Computed values

crystal	case	method	Ir-C distance (bond that the reaction breaks) [Å]	Ir-C Mayer bond order (bond that the reaction breaks)	H-O distance (bond that the reaction breaks) [Å]	H-O Mayer bond order (bond that the reaction breaks)	Ir-O distance (bond that the reaction forms) [Å]	Ir-O Mayer bond order (bond that the reaction forms)
the product complex of the gas-phase protolysis Ir(EtCp)(CO)2 + CH3OH → Ir(CH3O)(CO)2 + EtCpH	singlet; EtCpH: 1-ethylcyclopentadiene	ωB97X-D3(BJ)	2.28	0.83	4.58	0.00	1.97	0.66